Relaxed structures from a DFT study of O on As's site at the Ga core of the Lomer edge dislocation in GaAs (F-43m)

They can include metastable forms and reference structures, such as a clean host or a free molecule. Learned potentials proposed many of the starting structures, and made any amorphous part.

The defect in the dipole's cell (As279Ga280O, charge +1), relaxed in r2SCAN:
560
Lattice="19.9079 -20.1493 -2.0116 19.9108 20.1493 1.9971 0 0 16.0337" pbc="T T T"
Ga 19.961 -18.007 -0.005
As 22.076 -16.584 -0.018
As 18.084 -16.512 -0.009
Ga 20.442 -12.251 -0.008
Ga 24.441 -12.293 -0.007
Ga 16.54 -12.131 -0.007
Ga 12.633 -11.974 -0.005
As 26.518 -10.893 -0.011
As 18.533 -10.753 -0.007
As 22.46 -10.822 -0.008
As 10.617 -10.669 -0.004
As 14.632 -10.663 -0.006
Ga 8.627 -6.677 -0.003
Ga 12.575 -6.639 -0.005
Ga 16.488 -6.553 -0.006
Ga 20.367 -6.479 -0.008
Ga 24.377 -6.474 -0.009
Ga 28.464 -6.384 -0.01
Ga 32.571 -6.386 -0.011
As 10.58 -5.324 -0.004
As 6.718 -5.226 -0.003
As 14.491 -5.206 -0.005
As 18.353 -5.036 -0.007
As 22.318 -5.031 -0.008
As 26.355 -4.98 -0.01
As 34.679 -4.983 -0.012
As 30.519 -4.859 -0.011
Ga 4.894 -1.29 -0.002
Ga 11.824 -1.133 -0.003
Ga 9.361 -0.861 -0.003
Ga 1.461 -0.789 -0.001
Ga 15.708 -0.818 -0.006
Ga 19.706 -0.744 -0.007
Ga 23.736 -0.702 -0.009
Ga 37.298 -0.711 -0.014
Ga 27.824 -0.621 -0.01
Ga 33.223 -0.623 -0.012
Ga 8.385 1.866 1.731
Ga 10.53 -3.917 1.943
As 8.712 -2.333 1.928
As 6.335 3.372 1.918
As 19.55 -19.405 1.996
Ga 22.273 -15.154 1.987
Ga 18.295 -15.092 1.996
As 24.386 -13.789 1.968
As 20.341 -13.682 1.991
As 16.479 -13.513 1.997
Ga 18.526 -9.357 1.997
Ga 22.457 -9.375 1.996
Ga 26.502 -9.402 1.993
Ga 10.615 -9.325 1.999
Ga 14.614 -9.313 1.997
As 8.605 -8.012 2.003
As 12.609 -7.989 1.995
As 16.573 -7.924 1.997
As 20.472 -7.905 1.996
As 24.465 -7.937 1.994
As 28.51 -7.883 1.994
Ga 6.863 -3.85 1.978
Ga 14.356 -3.831 1.986
Ga 18.157 -3.626 1.999
Ga 22.131 -3.601 1.996
Ga 26.22 -3.525 1.995
Ga 34.809 -3.529 1.993
Ga 30.516 -3.366 1.994
As 12.403 -2.464 1.975
As 16.106 -2.209 1.999
As 20.049 -2.151 1.997
As 24.06 -2.122 1.996
As 36.968 -2.125 1.993
As 28.222 -2.026 1.994
As 32.817 -2.025 1.993
Ga 13.105 1.923 1.999
Ga 4.098 2.08 2.018
Ga 17.204 2.099 1.998
Ga 21.206 2.144 1.996
Ga 25.138 2.205 1.996
Ga 35.929 2.207 1.991
Ga 28.799 2.683 1.994
Ga 32.265 2.682 1.993
As 10.698 3.128 1.977
As 15.028 3.48 2.002
As 19.116 3.587 1.998
As 23.079 3.637 1.997
As 26.777 3.934 1.994
As 34.288 3.935 1.992
As 30.533 4.279 1.993
Ga 8.611 7.715 1.997
Ga 12.644 7.725 2.005
Ga 16.715 7.861 2
Ga 20.708 7.898 1.997
Ga 24.602 8.007 1.995
Ga 28.516 8.171 1.994
As 10.622 9.24 2.001
As 14.636 9.264 2.001
As 18.69 9.329 1.999
As 22.615 9.396 1.996
As 26.507 9.472 1.995
Ga 20.735 13.634 1.997
Ga 24.633 13.575 1.995
Ga 16.743 13.665 1.999
As 18.8 15.103 1.998
As 22.743 15.062 1.996
As 5.005 -2.35 2.12
As 7.781 0.561 3.862
Ga 19.947 -18.002 4.002
As 22.045 -16.569 3.998
As 18.073 -16.507 4.001
Ga 20.444 -12.255 3.997
Ga 24.451 -12.32 3.983
Ga 16.541 -12.131 4.001
Ga 12.633 -11.972 4.003
As 26.516 -10.901 3.994
As 18.535 -10.755 3.999
As 22.47 -10.838 3.99
As 10.618 -10.665 4.004
As 14.633 -10.663 4
Ga 8.64 -6.66 4.001
Ga 12.561 -6.617 3.979
Ga 16.484 -6.549 3.996
Ga 20.369 -6.483 4.002
Ga 24.378 -6.477 3.999
Ga 28.465 -6.386 3.999
Ga 32.572 -6.386 3.998
As 10.577 -5.281 3.957
As 6.738 -5.203 3.995
As 14.489 -5.197 3.99
As 18.355 -5.039 4.002
As 22.319 -5.034 4
As 26.356 -4.981 3.999
As 34.682 -4.983 3.998
As 30.52 -4.861 3.998
Ga 9.394 -1.223 4.013
Ga 11.828 -1.219 4.004
Ga 1.524 -0.754 4.01
Ga 5.569 -0.785 4.003
Ga 15.687 -0.818 4.004
Ga 19.701 -0.745 4.002
Ga 23.734 -0.701 4
Ga 37.314 -0.703 3.995
Ga 27.823 -0.621 3.999
Ga 33.228 -0.621 3.996
As 13.491 0.534 4.002
As 3.671 0.69 4.01
As 17.566 0.695 4.002
As 21.594 0.743 4.001
As 25.628 0.816 4
As 35.428 0.82 3.995
As 29.286 1.345 3.998
As 31.772 1.346 3.997
Ga 10.636 4.633 4.009
Ga 6.456 4.841 3.965
Ga 14.848 4.913 4.008
Ga 18.896 5.008 4.003
Ga 22.86 5.053 4.001
Ga 26.687 5.307 3.999
Ga 34.377 5.309 3.996
Ga 30.532 5.579 3.997
As 8.599 6.197 3.994
As 12.665 6.21 4.002
As 16.807 6.413 4.005
As 20.823 6.477 4.002
As 24.672 6.632 4
As 28.522 6.839 3.999
As 32.54 6.841 3.996
Ga 10.615 10.742 4.006
Ga 14.637 10.749 4.007
Ga 18.676 10.766 4.006
Ga 22.611 10.785 4.002
Ga 26.518 10.815 4
As 16.67 12.21 4.006
As 20.657 12.229 4.008
As 24.565 12.215 4.001
As 12.626 12.267 4.005
Ga 22.865 16.413 4.04
Ga 18.969 16.529 4.005
As 21.05 17.974 4.013
As 19.552 -19.404 6.005
Ga 18.287 -15.088 6.007
Ga 22.257 -15.147 6.005
As 24.353 -13.757 6.003
As 20.33 -13.674 6.005
As 16.473 -13.506 6.009
Ga 18.527 -9.358 6.003
Ga 22.467 -9.393 6.003
Ga 26.501 -9.41 6.002
Ga 10.62 -9.318 6.006
Ga 14.61 -9.304 5.997
As 8.612 -8.001 6.006
As 12.607 -7.973 5.988
As 16.574 -7.922 6.001
As 20.481 -7.915 6.004
As 24.467 -7.942 6.003
As 28.509 -7.887 6.002
Ga 10.608 -4.007 6.003
Ga 6.85 -3.855 6.009
Ga 14.386 -3.852 6.006
Ga 18.166 -3.626 6.005
Ga 22.135 -3.601 6.004
Ga 26.222 -3.524 6.002
Ga 34.822 -3.525 6
Ga 30.521 -3.365 6.001
As 8.784 -2.487 6.014
As 12.439 -2.499 6.005
As 5.13 -2.203 6.001
As 16.116 -2.211 6.006
As 20.055 -2.151 6.005
As 24.062 -2.121 6.004
As 36.987 -2.121 5.999
As 28.224 -2.026 6.002
As 32.825 -2.025 6.001
Ga 8.195 1.914 5.954
Ga 13.066 1.912 6.006
Ga 4.055 2.097 6.015
Ga 17.192 2.097 6.006
Ga 21.201 2.144 6.005
Ga 25.136 2.205 6.005
Ga 35.923 2.209 5.999
Ga 28.797 2.683 6.002
Ga 32.262 2.683 6.002
As 10.628 3.1 6.002
As 6.246 3.453 6.001
As 15.005 3.467 6.007
As 19.108 3.584 6.006
As 23.075 3.637 6.005
As 26.775 3.934 6.003
As 34.283 3.937 6.001
As 30.53 4.28 6.002
Ga 8.604 7.704 6.006
Ga 12.635 7.711 6.01
Ga 16.712 7.86 6.01
Ga 20.708 7.898 6.007
Ga 24.603 8.007 6.005
Ga 28.517 8.174 6.002
As 10.617 9.231 6.007
As 14.63 9.257 6.009
As 18.689 9.329 6.011
As 22.615 9.395 6.006
As 26.508 9.473 6.005
Ga 20.739 13.635 6.023
Ga 24.655 13.591 5.997
Ga 16.748 13.669 6.011
As 18.807 15.106 6.012
As 22.749 15.058 6.049
Ga 19.947 -18.002 8.009
As 22.044 -16.569 8.011
As 18.073 -16.508 8.01
Ga 20.441 -12.252 8.013
Ga 24.45 -12.319 8.023
Ga 16.533 -12.121 8.011
Ga 12.633 -11.967 8.012
As 26.515 -10.901 8.011
As 22.468 -10.837 8.016
As 10.62 -10.658 8.013
As 18.532 -10.75 8.012
As 14.626 -10.646 8.011
Ga 8.638 -6.664 8.014
Ga 12.591 -6.655 8.011
Ga 16.496 -6.557 8.01
Ga 20.373 -6.484 8.006
Ga 24.38 -6.477 8.006
Ga 28.467 -6.386 8.005
Ga 32.577 -6.385 8.004
As 10.61 -5.337 8.013
As 6.729 -5.215 8.014
As 14.502 -5.213 8.011
As 18.36 -5.04 8.008
As 22.322 -5.034 8.007
As 26.358 -4.981 8.006
As 34.689 -4.981 8.004
As 30.523 -4.86 8.005
Ga 9.409 -1.213 8.013
Ga 11.842 -1.228 8.013
Ga 5.569 -0.814 8.015
Ga 15.689 -0.82 8.01
Ga 1.538 -0.74 8.016
Ga 19.701 -0.745 8.009
Ga 23.734 -0.702 8.008
Ga 37.319 -0.7 8.003
Ga 27.823 -0.621 8.006
Ga 33.231 -0.621 8.004
As 7.76 0.546 8.015
As 13.492 0.534 8.011
As 3.681 0.689 8.016
As 17.565 0.695 8.009
As 21.594 0.743 8.009
As 25.628 0.815 8.008
As 35.43 0.819 8.003
As 29.286 1.344 8.006
As 31.772 1.345 8.005
Ga 10.619 4.623 8.013
Ga 6.413 4.899 8.014
Ga 14.838 4.906 8.011
Ga 18.893 5.006 8.01
Ga 22.859 5.053 8.01
Ga 26.687 5.308 8.007
Ga 34.373 5.312 8.005
Ga 30.531 5.581 8.006
As 8.587 6.201 8.013
As 12.654 6.203 8.012
As 16.799 6.405 8.011
As 20.821 6.476 8.01
As 24.672 6.632 8.009
As 28.522 6.842 8.008
As 32.538 6.845 8.006
Ga 10.613 10.736 8.013
Ga 14.636 10.746 8.013
Ga 18.679 10.768 8.017
Ga 22.621 10.791 8.007
Ga 26.525 10.823 8.006
As 16.672 12.209 8.014
As 20.662 12.23 8.025
As 24.574 12.224 8.005
As 12.625 12.264 8.013
Ga 19.002 16.546 8.011
Ga 22.981 16.53 8.01
As 21.087 17.997 8.013
As 19.55 -19.405 10.014
Ga 22.272 -15.152 10.021
Ga 18.293 -15.088 10.013
As 24.385 -13.788 10.038
As 20.34 -13.68 10.017
As 16.477 -13.508 10.014
Ga 18.524 -9.354 10.017
Ga 22.457 -9.375 10.011
Ga 26.502 -9.402 10.011
Ga 10.619 -9.318 10.02
Ga 14.608 -9.303 10.025
As 8.611 -8 10.022
As 12.606 -7.972 10.036
As 16.571 -7.919 10.02
As 20.472 -7.905 10.013
As 24.466 -7.937 10.011
As 28.511 -7.882 10.009
Ga 10.608 -4.007 10.022
Ga 6.851 -3.855 10.018
Ga 14.386 -3.852 10.017
Ga 18.166 -3.627 10.012
Ga 22.135 -3.601 10.011
Ga 26.222 -3.524 10.01
Ga 34.822 -3.525 10.008
Ga 30.521 -3.365 10.009
As 8.784 -2.487 10.011
As 12.439 -2.499 10.021
As 5.13 -2.203 10.029
As 16.117 -2.211 10.014
As 20.055 -2.151 10.013
As 24.062 -2.122 10.012
As 36.987 -2.121 10.006
As 28.224 -2.026 10.01
As 32.825 -2.025 10.008
Ga 13.066 1.911 10.016
Ga 4.055 2.097 10.017
Ga 17.192 2.097 10.013
Ga 21.201 2.143 10.013
Ga 25.136 2.205 10.012
Ga 35.923 2.209 10.007
Ga 28.797 2.682 10.01
Ga 32.262 2.683 10.009
As 10.628 3.1 10.024
As 6.246 3.453 10.027
As 15.005 3.467 10.015
As 19.108 3.583 10.014
As 23.075 3.636 10.013
As 26.775 3.933 10.011
As 34.283 3.937 10.008
As 30.53 4.28 10.01
Ga 8.604 7.704 10.021
Ga 12.635 7.71 10.015
Ga 16.711 7.856 10.013
Ga 20.713 7.9 10.013
Ga 24.608 8.011 10.012
Ga 28.521 8.178 10.011
As 10.617 9.231 10.019
As 14.63 9.256 10.016
As 18.687 9.322 10.014
As 22.621 9.399 10.012
As 26.513 9.479 10.011
Ga 24.649 13.589 10.012
Ga 16.758 13.673 10.015
Ga 20.773 13.674 10.014
As 18.819 15.116 10.014
As 22.792 15.116 10.013
Ga 8.195 1.915 10.075
Ga 19.96 -18.006 12.015
As 22.075 -16.583 12.026
As 18.083 -16.51 12.017
Ga 20.442 -12.25 12.018
Ga 24.441 -12.292 12.013
Ga 16.54 -12.131 12.02
Ga 12.632 -11.972 12.02
As 26.518 -10.893 12.015
As 18.532 -10.752 12.02
As 22.46 -10.822 12.015
As 10.618 -10.665 12.021
As 14.632 -10.662 12.021
Ga 8.639 -6.66 12.027
Ga 12.56 -6.616 12.044
Ga 16.483 -6.548 12.026
Ga 20.367 -6.479 12.017
Ga 24.378 -6.474 12.015
Ga 28.466 -6.384 12.014
Ga 32.573 -6.385 12.012
As 6.738 -5.203 12.033
As 14.488 -5.196 12.033
As 18.353 -5.037 12.018
As 22.318 -5.032 12.017
As 26.356 -4.98 12.014
As 34.683 -4.982 12.011
As 30.52 -4.859 12.013
Ga 9.393 -1.223 12.012
Ga 11.828 -1.219 12.021
Ga 1.524 -0.755 12.022
Ga 5.569 -0.786 12.027
Ga 15.687 -0.818 12.017
Ga 19.701 -0.746 12.017
Ga 23.734 -0.702 12.016
Ga 37.314 -0.703 12.011
Ga 27.823 -0.621 12.014
Ga 33.228 -0.622 12.012
As 13.491 0.534 12.02
As 3.671 0.69 12.022
As 17.565 0.694 12.017
As 21.594 0.742 12.017
As 25.628 0.815 12.016
As 35.428 0.82 12.011
As 29.286 1.344 12.014
As 31.772 1.345 12.013
Ga 10.635 4.632 12.018
Ga 14.848 4.912 12.015
Ga 18.897 5.007 12.016
Ga 22.861 5.053 12.016
Ga 26.689 5.308 12.014
Ga 34.376 5.311 12.012
Ga 30.533 5.581 12.013
As 8.599 6.196 12.032
As 12.665 6.209 12.023
As 16.806 6.41 12.017
As 20.824 6.477 12.016
As 24.674 6.632 12.014
As 28.524 6.841 12.014
As 32.541 6.845 12.012
Ga 10.616 10.742 12.019
Ga 14.639 10.75 12.016
Ga 18.68 10.767 12.011
Ga 22.621 10.791 12.017
Ga 26.525 10.823 12.017
As 16.674 12.211 12.016
As 20.662 12.229 12.002
As 24.574 12.224 12.019
As 12.628 12.267 12.019
Ga 19.001 16.545 12.018
Ga 22.981 16.53 12.016
As 21.087 17.996 12.014
As 10.576 -5.28 12.069
Ga 6.455 4.841 12.064
As 7.78 0.561 12.166
As 5.005 -2.35 13.911
As 19.529 -19.402 14.021
Ga 18.294 -15.091 14.022
Ga 22.269 -15.144 14.021
As 20.336 -13.678 14.021
As 24.354 -13.741 14.02
As 16.477 -13.512 14.023
Ga 18.526 -9.356 14.023
Ga 22.458 -9.374 14.02
Ga 26.502 -9.4 14.019
Ga 10.615 -9.325 14.027
Ga 14.614 -9.312 14.025
As 8.605 -8.012 14.024
As 12.609 -7.989 14.029
As 16.572 -7.924 14.025
As 20.472 -7.904 14.022
As 24.466 -7.935 14.02
As 28.511 -7.881 14.019
Ga 6.864 -3.849 14.049
Ga 14.355 -3.831 14.038
Ga 18.156 -3.625 14.021
Ga 22.131 -3.6 14.02
Ga 26.22 -3.524 14.019
Ga 34.809 -3.529 14.016
Ga 30.516 -3.366 14.018
As 16.105 -2.209 14.022
As 20.048 -2.151 14.022
As 24.06 -2.121 14.02
As 36.968 -2.125 14.013
As 28.222 -2.026 14.019
As 32.817 -2.025 14.016
Ga 13.104 1.923 14.024
Ga 4.097 2.081 14.014
Ga 17.205 2.098 14.02
Ga 21.206 2.143 14.021
Ga 25.139 2.205 14.02
Ga 35.928 2.208 14.014
Ga 28.799 2.683 14.018
Ga 32.265 2.682 14.017
As 10.698 3.127 14.049
As 15.028 3.479 14.02
As 19.116 3.586 14.021
As 23.079 3.637 14.021
As 26.777 3.934 14.018
As 34.288 3.936 14.016
As 30.533 4.28 14.017
Ga 8.611 7.715 14.029
Ga 12.644 7.725 14.018
Ga 16.716 7.861 14.02
Ga 20.709 7.898 14.02
Ga 24.604 8.007 14.019
Ga 28.517 8.174 14.019
As 10.622 9.24 14.024
As 14.637 9.264 14.021
As 18.691 9.329 14.019
As 22.616 9.395 14.019
As 26.509 9.473 14.018
Ga 20.738 13.634 14.004
Ga 24.655 13.591 14.026
Ga 16.748 13.668 14.021
As 18.807 15.106 14.016
As 22.749 15.057 13.976
Ga 10.53 -3.916 14.083
As 12.403 -2.463 14.051
As 8.712 -2.332 14.098
As 6.335 3.372 14.111
Ga 8.384 1.865 14.298
As 13.538 0.558 16.028
As 3.639 0.702 16.032
As 17.578 0.699 16.026
As 21.599 0.743 16.026
As 25.63 0.815 16.025
As 35.422 0.821 16.019
O 8.466 0.934 16.031
As 29.286 1.345 16.023
As 31.772 1.347 16.021
Ga 10.674 4.672 16.029
Ga 6.409 4.918 16.031
Ga 14.856 4.913 16.028
Ga 18.899 5.007 16.026
Ga 22.861 5.052 16.025
Ga 26.687 5.306 16.023
Ga 34.376 5.309 16.021
Ga 30.533 5.579 16.022
As 8.6 6.208 16.03
As 12.686 6.234 16.029
As 16.812 6.414 16.027
As 20.825 6.478 16.026
As 24.673 6.632 16.024
As 28.523 6.839 16.023
As 32.54 6.841 16.021
Ga 10.616 10.744 16.029
Ga 14.637 10.75 16.028
Ga 18.677 10.766 16.025
Ga 22.611 10.785 16.023
Ga 26.518 10.815 16.023
As 16.671 12.21 16.026
As 20.657 12.229 16.019
As 24.565 12.215 16.022
As 12.627 12.268 16.028
Ga 22.865 16.413 15.986
Ga 18.969 16.529 16.024
As 21.05 17.974 16.014
